First-principles data

- ordered In₀.₅Ga₀.₅S in P2₁/m, No. 11, +1.6% equibiaxial strain in (010): r²SCAN ΔE vs. the undeformed cell 1.635 meV/atom, average of the two in-plane principal stresses (tension taken as positive) 0.559 GPa
- MgLa₂Y in P4mm, No. 99, -1.6% equibiaxial strain in (001): MACE-MPA-0 (machine-learned potential) ΔE vs. the undeformed cell 1.132 meV/atom, average of the two in-plane principal stresses (tension taken as positive) -0.335 GPa
- ordered Cd₀.₇₅Zn₀.₂₅O in P-43m, No. 215, biaxially strained by +1% in the (110) plane, cell otherwise fixed: WC ΔE vs. the undeformed cell 2.510 meV/atom, average of the two in-plane principal stresses (tension taken as positive) 2.598 GPa
- Fr2AgGaF6 in Fm-3m, +1.5% biaxial strain in the (111) plane: optB86b-vdW ΔE vs. the undeformed cell 1.346 meV/atom, average of the two in-plane principal stresses (tension taken as positive) 1.060 GPa
- InAl₄AsSb₄ in R3m, No. 160, uniaxially strained by +1.5% along [11-20], zero transverse strain: GGA-PBEsol ΔE vs. the undeformed cell 1.784 meV/atom, applied uniaxial stress (σ > 0 for tension) 1.321 GPa
- Zn₅S₂Se₂Te in R3m, No. 160, -1.5% equibiaxial strain in (10-10): Stillinger-Weber (force field) ΔE vs. the undeformed cell 4.689 meV/atom, average of the two in-plane principal stresses (tension taken as positive) -2.213 GPa
- BSe (boron monoselenide) in R-3m, No. 166, biaxially strained by +1.6% in the (0001) plane, cell otherwise fixed: r²SCAN+D4 ΔE vs. the undeformed cell 7.122 meV/atom, average of the two in-plane principal stresses (tension taken as positive) 4.307 GPa
- HfCuSn in P6₃mc, No. 186, +1% uniaxial deformation along [1-100]: MACE-MPA-0 (machine-learned potential) ΔE vs. the undeformed cell 0.912 meV/atom, applied uniaxial stress (σ > 0 for tension) 1.551 GPa